{"formula": "NaGaTe2", "sg": "I4/mcm", "case": "(110) surface", "xc": "HSE06, as a correction to r2SCAN+rVV10", "remark": "about 1.6 eV more on a face of like energy", "ionisation potential at the HSE06 level [eV]": 4.16, "EA (HSE06, most stable surface) [eV]": 3.29}
{"formula": "Al1 K1 Te2(0 0 1) surface", "sg": "C2/c, No. 15", "case": "atoms: as cut", "xc": "HSE06, as a correction to r2SCAN+rVV10", "ionisation potential at the HSE06 level [eV]": 5.06, "EA (HSE06) [eV]": 2.21}
{"formula": "In2 Li2 Se6 Si1(0 1 0) surface", "sg": "Cc, No. 9", "xc": "HSE06, as a correction to r2SCAN+rVV10", "ionisation potential at the HSE06 level [eV]": 6.79, "EA (HSE06) [eV]": 4.35}
{"formula": "Cs4 Ir1 O4(2 0 -1) surface", "sg": "C2/m, No. 12", "xc": "HSE06, as a correction to r2SCAN+rVV10", "ionisation potential at the HSE06 level [eV]": 2.14, "EA (HSE06, most stable surface) [eV]": -0.15}
{"formula": "Cd1 Ga1 P1 S1(11-20) surface", "sg": "R3m, No. 160", "xc": "HSE06, as a correction to r2SCAN+rVV10", "ionisation potential at the HSE06 level [eV]": 6.02, "EA (HSE06, most stable surface) [eV]": 3.69}
{"formula": "BiBO3", "sg": "P21/c", "case": "(100) surface", "xc": "HSE06, as a correction to r2SCAN+rVV10", "ionisation potential at the HSE06 level [eV]": 6.08, "EA (HSE06) [eV]": 1.61}
{"formula": "Ge1 O8 Zr3(0 0 1) surface", "sg": "I-42m, No. 121", "xc": "HSE06, as a correction to r2SCAN+rVV10", "ionisation potential at the HSE06 level [eV]": 8.71, "EA (HSE06, most stable surface) [eV]": 2.97}
{"formula": "CuHg2AlTe4", "sg": "Pmn21", "case": "(010) surface", "xc": "HSE06, as a correction to r2SCAN+rVV10", "ionisation potential at the HSE06 level [eV]": 5.22, "EA (HSE06) [eV]": 4.20}